{"compound": "monoclinic NbW3S4Se4", "space_group": "Cm", "system": "ultrathin sheet, 1 layer", "method": "r2SCAN+D3(BJ)", "mean density of states in a window of roughly ±0.2 eV centred on E_F [states/eV per atom]": 0.351}
{"compound": "tetragonal Ni2B", "space_group": "I4/mcm", "method": "GGA-PBE", "ΔH_f [eV/atom]": -0.3, "measured": "formation enthalpy = -63.8 kJ/mol, or -0.22 eV/atom (tetragonal, 298 K)"}
{"compound": "TiO2-II", "space_group": "Pbcn", "system": "titanium-site gallium (Ga_Ti), 12.5% Ga", "method": "GGA-PBEsol", "net spin magnetisation per cell [μ_B]": 0.930, "max. atomic spin moment m_s [μ_B]": 0.122}
{"compound": "SrCu2O3", "space_group": "Cmmm", "system": "neutral Li interstitial, 36-atom cell, from the pure elements", "method": "SevenNet-l3i5 (machine-learned potential)", "ΔE_f [eV]": -1.4}
{"compound": "rhombohedral Hf3Zr2N5", "space_group": "R-3m", "method": "revPBE", "mean density of states in a window of roughly ±0.4 eV centred on E_F [states/eV per atom]": 0.320}
{"compound": "Ag (111) surface", "system": "7.2 Å film", "method": "AM05", "remark": "doubtful: it includes the strain energy of another functional's geometry", "surface energy γ [J m⁻²]": 0.9, "measured": "Ag (Fm-3m): mean surface energy = 1.14 J/m²"}
{"compound": "phenacite-type Ge3N4 (0001) surface", "system": "7.7 Å film", "method": "HSE", "calculated energy gap [eV]": 2.0}
{"compound": "rhombohedral Bi2Se3", "space_group": "R-3m", "system": "sheet, 2 layers", "method": "rSCAN", "ionization energy [eV]": 5.8}
{"compound": "orthorhombic Ge2N2O (010) surface", "space_group": "Cmc2_1", "system": "11.7 Å film", "method": "WC", "remark": "doubtful: it includes the strain energy of another functional's geometry", "surface energy γ [J m⁻²]": 1.6}
{"compound": "orthorhombic BaCl2 (001) surface", "space_group": "Pnma", "system": "9.4 Å film", "method": "PBEsol+D3", "E_vac − E_CBM [eV]": 1.8}
{"compound": "tetragonal Sn3Si", "space_group": "P-4m2", "method": "GGA-PBEsol", "mean density of states in a window of roughly ±0.4 eV centred on E_F [states/eV per atom]": 0.081}
{"compound": "orthorhombic In3AlSb2P2", "space_group": "Pmm2", "method": "r2SCAN+rVV10", "calculated energy gap [eV]": 0.2}
{"compound": "B2 TiRu (110) surface", "system": "6.5 Å film", "method": "LDA", "vacuum work function [eV]": 4.8}
{"compound": "cubic In4SbP3", "space_group": "P-43m", "system": "phosphorus-site nitrogen (N_P), 1 in 12", "method": "r²SCAN", "substitution energy [eV]": 1.5}
{"compound": "rhombohedral PbSiCS", "space_group": "R3m", "method": "r²SCAN", "electron effective mass [m_0]": 0.27}
{"compound": "CdAl2S4", "space_group": "I41/amd", "system": "Se substituting for S, 1 in 16", "method": "MACE-MPA-0 (machine-learned potential)", "substitution energy [eV]": 0.4}
{"compound": "MgO", "space_group": "F-43m", "method": "PBEsol+D3(BJ)", "calculated energy gap [eV]": 3.5, "measured": "MgO (Fm-3m): band gap = 7.83 eV"}
{"compound": "monoclinic CsK3Pb2O6", "space_group": "Pm", "method": "SevenNet-0 (machine-learned potential)", "Γ-point frequency of the computational cell's topmost phonon branch [1/cm]": 547.3}
{"compound": "α-quartz SiO2", "space_group": "P3221", "system": "(0001) surface, 7.3 Å film", "method": "r²SCAN", "surface energy γ [J m⁻²]": 2.6, "measured": "SiO2 (quartz, P3121): mean surface energy = 0.78 J/m² (powder)"}
{"compound": "rhombohedral GaAlAsSb (11-20) surface", "space_group": "R3m", "system": "10.5 Å film", "method": "rSCAN", "remark": "doubtful: it includes the strain energy of another functional's geometry", "surface energy γ [J m⁻²]": 0.6}
{"compound": "HfZrVN3", "space_group": "P3m1", "system": "(11-20) surface, 7.9 Å film", "method": "r²SCAN", "remark": "doubtful: it includes the strain energy of another functional's geometry", "surface energy γ [J m⁻²]": 2.6}
{"compound": "monoclinic InGaAlAs3", "space_group": "Pm", "method": "rSCAN", "remark": "doubtful: it includes the strain energy of another functional's geometry", "ΔH_f [eV/atom]": -0.5}
{"compound": "TiRhCu2Al8", "space_group": "P422", "system": "neutral O interstitial, 24-atom cell, from the pure elements", "method": "r²SCAN", "remark": "doubtful: it includes the strain energy of another functional's geometry", "ΔE_f [eV]": -4.4}
{"compound": "cubic MgZn3O4", "space_group": "Pm-3m", "method": "GGA-PBE", "K_0 [GPa]": 163}